Simulation summary

r2SCAN+rVV10 with HSE06 band edges run on γ-indium(II) selenide (No. 160), interstitial Ti (remark: a lower state may be missing; less sure for a partly filled d or f shell) finished: transition level above valence band (+2/+1) = 1.08 eV, transition level below conduction band (+2/+1) = 0.07 eV
DFT-HSE06 run on monoclinic HfO2 (P21/c), Au on Hf's site, net spin 1 μB at charge -2 and 0 μB at charge -3 (remark: it has rearranged away from the named sites) finished: mass-weighted displacement ΔQ between the charge states (-2/-3) = 13.56 amu^½ Å, largest displacement of an atom between the charge states (-2/-3) = 0.90 Å
ωB97X-D3(BJ) run on gaseous TiMeCl3, name: trichloro(methyl)titanium finished: Hirshfeld charge on the Ti atom = 0.45 e, Hirshfeld charge on the methyl ligand = -0.05 e, Hirshfeld charge on each Cl atom = -0.13 e
RPBE at r2SCAN's lattice run on 4H-carborundum (No. 186), complex formed by P incorporated on the Si sublattice and a Si vacancy, 4H polytype, charge 0, Cs symmetry, atom: the defect's P, with 4 C as neighbours (remark: the ground state's spin is unsure) finished: single-atom (Einstein) wavenumber (stiffest axis, with all other atoms held) = 521 cm-1
LDA on r2SCAN+rVV10 geometries run on vacuum-separated Hf0.5Zr0.5O2 (010) slab containing 6 cation layers and constructed from the monoclinic structure (space group P21/c), Hf and Zr in alternate planes, 2×1 cell, bare (remark: not checked against measurements) finished: surface energy (mean of both faces) = 1.65 J/m2, energy relative to the bulk monoclinic (P21/c) phase = 455.4 meV per cation, magnitude of the difference between its faces' vacuum levels = 0.02 eV
r2SCAN-D4//ωB97X-D3(BJ) run on the gas-phase dissociative ionization e⁻ + CHF2Br → CHFBr + F⁺ + 2 e⁻ finished: thermochemical threshold energy at 0 K = 22.42 eV
DFT-r2SCAN run on amorphous In-Zn oxide (In:Zn = 2:1), O atom (neighbours In at 2.08 Å (which has 6 O), In at 2.10 Å (5 O), In at 2.14 Å (5 O); 2.88 Å from the defect) at an O vacancy (charge 0; the missing O was bonded to 3 In; nearest metals In at 1.6 Å, In at 2.0 Å, In at 2.3 Å, In at 3.6 Å and In at 3.6 Å) (remark: not checked against measurements; a learned potential made the glass; it may ionize in a larger cell; with the core hole its sign may differ) finished: initial-state O 1s binding-energy shift (relative to its element's mean in the defect-free film) = -0.03 eV, initial-state O 1s binding-energy shift (relative to the same atom without the defect) = 0.18 eV
r2SCAN+rVV10 run on NH on Te's site in free-standing monolayer 2H-MoTe2 (remark: such values missed their lab check) finished: transition level above valence band (0/-1) = 1.37 eV, transition level below conduction band (0/-1) = -0.20 eV, transition level relative to the vacuum level (0/-1) = -3.70 eV
scalar-relativistic PBE0 run on isolated neutral Ti–Y atom pair, lowest electronic state found, relative to the separate atoms (remark: not checked against measurements) finished: interaction energy (0.6 Å apart) = 852.3 eV, interaction energy (0.7 Å apart) = 514.9 eV, interaction energy (0.8 Å apart) = 314.5 eV, interaction energy (0.9 Å apart) = 193.3 eV, interaction energy (1 Å apart) = 123.0 eV, interaction energy (1.1 Å apart) = 78.33 eV
rev-vdW-DF2//r2SCAN+rVV10 run on bare Ru(0001), reaction Ru(PhEt)(Et-chd) → Ru(PhEt)* + Et-chd* (Ru(PhEt)(Et-chd) = (1-ethyl-1,4-cyclohexadiene)(ethylbenzene)ruthenium) at a full inhibitor layer of (dimethylamino)trimethylsilane (bound by SiMe3(NMe2) → SiC5H14N* + ½ H2; 1.9 per nm²), less one molecule per cell,, 1.57 nm² cell (remark: not checked against measurements; the inhibitors move aside, over an unknown barrier) finished: reaction energy (from the separated reactants to the adsorbed products) = -1.37 eV
LAK run on Zr2NiAs2 (No. 194), r2SCAN structure finished: ballistic conductance per area (across the (0001) plane) = 0.163 ×10¹⁵ S/m², ballistic conductance per area (across the (10-10) plane) = 0.164 ×10¹⁵ S/m², ballistic conductance per area (across the (11-20) plane) = 0.161 ×10¹⁵ S/m², ballistic conductance per area (across the (10-11) plane) = 0.165 ×10¹⁵ S/m²
DFT-PBEsol run on fluorite-type CoSi2 (Fm-3m), Ge on Si's site (remark: not checked against measurements) finished: change in formation energy at a hydrostatic volume change of -1.5% = 50 meV, change in formation energy at a hydrostatic volume change of +1.5% = -48 meV, change in formation energy at -2% biaxial strain in the (001) plane = 53 meV, change in formation energy at +2% biaxial strain in the (001) plane = -49 meV, change in formation energy at -1% strain under uniaxial stress along [100] = 8 meV, change in formation energy at +1% strain under uniaxial stress along [100] = -8 meV
r2SCAN+rVV10 with PBEsol's Born charges and ε∞ run on TiO2 in the rutile structure, (100) film clamped to the lattice of IrO2, space group Pnn2, the ideal rutile cell's axes, single domain at 0 K and fixed strain (remark: this method missed its lab check; the cell is polar, so this may be a frozen ferroelectric's response; undoped rutile TiO2 comes out much too soft) finished: mean static permittivity = 71.3, static permittivity normal to the film = 85.5, static permittivity along a = 85.5, static permittivity along b = 80.8, static permittivity along c = 47.6
r2SCAN-D4//ωB97X-D3(BJ) run on the gas-phase ion-pair formation e⁻ + CHBr → CBr⁺ + H⁻ + e⁻ (remark: not checked against measurements; a ground state's spin is unsure) finished: thermochemical threshold energy at 0 K = 11.67 eV
rev-vdW-DF2//r2SCAN+rVV10 run on W(110) surface, no adsorbates or surface termination groups, reaction ZnEt2 → ZnEt* + Et* (dissociative adsorption), 1.13 nm² cell (remark: not checked against measurements) finished: adsorption energy before reaction (negative if bound) = -1.78 eV, reaction energy (from the separated reactants to the product) = -2.61 eV, reaction energy (from the separated reactants to the product, at the best site found) = -2.66 eV
r2SCAN+rVV10 run on ZrO2 in the tetragonal P42/nmc structure with Y replacing 6.25% of the cations, charge-balanced by vacancies on 1.56% of the O sites, clamped to the polar phase's (001) plane at 0% biaxial strain, in its own lowest orientation, one quasi-random Zr30Y2O63 cell finished: mean Bader charge of Y = 2.26 e, mean Bader charge of Zr = 2.69 e, mean Bader charge of O = -1.35 e
ωB97M-V//ωB97X-D3(BJ) run on gas-phase dissociation PHMe2⁺ → PMe2⁺ + H (remark: not checked against measurements) finished: dissociation energy at 0 K = 2.87 eV
ωB97M-V//PBE0-D3(BJ) run on gas-phase reaction ZnMe(iBu) → ZnHMe + Me2C=CH2 (remark: not checked against measurements) finished: reaction enthalpy at 298 K = 85.2 kJ/mol, Gibbs energy of reaction at 298 K and 1 bar = 43 kJ/mol, Gibbs energy of reaction at 500 K and 1 bar = 11 kJ/mol, Gibbs energy of reaction at 700 K and 1 bar = -20 kJ/mol
LAK on r2SCAN geometries run on a-GaZnO (Ga:Zn = 5:1), H atom (neighbours Ga at 1.61 Å (which has 3 O), Ga at 1.76 Å (3 O); nearest O at 2.40 and 2.65 Å) at an O vacancy holding two H (charge 0; as two H on metals; the missing O was bonded to 3 Ga; nearest metals Ga at 1.6 Å, Ga at 2.0 Å, Ga at 2.1 Å, Ga at 3.5 Å and Ga at 3.5 Å) (remark: such values missed their lab check, which had only other elements; a learned potential made the glass) finished: quadrupole coupling C_Q of ²H = 0.094 MHz, field-gradient asymmetry η = 0.17
DFT-r2SCAN run on Ba-substituted Pbca Hf0.5Zr0.5O2 (antipolar orthorhombic), Ba/(all cations) = 9.38%, compensating O vacancy site fraction = 4.69%, stress-free, one quasi-random Zr15Hf14Ba3O61 cell (remark: not checked against measurements) finished: computed band gap (counting any defect levels) = 4.10 eV
harmonic transition-state theory on r2SCAN+rVV10//rev-vdW-DF2 run on reaction Rh(cod)(Cp)* + O* → Rh(cyclo[CH2CH2CHCHCH2CHCHCH])(Cp)* + OH* on Rh(111) precovered with 5.1 O per nm², 1.57 nm² cell, cod: 1,5-cyclooctadiene (remark: the same calculation in rev-vdW-DF2 missed its lab check on clean surfaces' barriers; the slab's lower magnetic state isn't used; may be too fast, as any rise to the separated fragments isn't counted) finished: log10 of the forward rate constant in s⁻¹ (200 °C, per site at unit coverages) = -2.5, log10 of the forward rate constant in s⁻¹ (300 °C, per site at unit coverages) = 0.2, log10 of the forward rate constant in s⁻¹ (400 °C, per site at unit coverages) = 2.1
r2SCAN+rVV10 with PBEsol's Born charges and ε∞ run on Ruddlesden-Popper Sr3Ti2O7 with 1 Sr replaced by K and 1 Ti replaced by Ta per 2 formula units, lowest arrangement found, stress-free, space group Amm2, the ideal Ruddlesden-Popper cell's axes a ≤ b, single domain at 0 K and fixed strain (remark: this method missed its lab check; the cell is polar, so this may be a frozen ferroelectric's response) finished: lowest principal static permittivity = 21.0, middle principal static permittivity = 120, highest principal static permittivity = 128
RPBE on rescaled rev-vdW-DF2 geometries run on F in place of one Si atom 4.5 Å below the Si-terminated hexagonal MoSi2(10-11) surface, F relaxes off the site (remark: the same calculation in rev-vdW-DF2 missed its lab check on pure metals) finished: substitution energy (F taken from gaseous HF minus ½ H2, Si returned to solid Si) = 3.65 eV
transition-state theory on r2SCAN+rVV10 (no better than guessing on published processes) run on bare Si(100), with buckled dimers (p(2×2)) versus amorphous Si3N4 with 4.3 NH2 and 4.3 NH per nm², initial uptake of Si2H6 with no inhibitor, precursor at 10 Pa (remark: this method missed its lab check on sticking probabilities; first steps on ideal surfaces, not a film's selectivity; one patch of a glass that a learned potential made; the limits are for a further step that takes 1 s or no time; the slab has a lower form; this approach missed its lab check on selectivity; uptake on Si3N4 may be too low) finished: lower limit of log10 of the uptake rate on bare Si over that on Si3N4 (500 °C) = 6.8, lower limit of log10 of the uptake rate on bare Si over that on Si3N4 (600 °C) = 5.2, upper limit of log10 of the uptake rate on bare Si over that on Si3N4 (500 °C) = 8.1, upper limit of log10 of the uptake rate on bare Si over that on Si3N4 (600 °C) = 7.1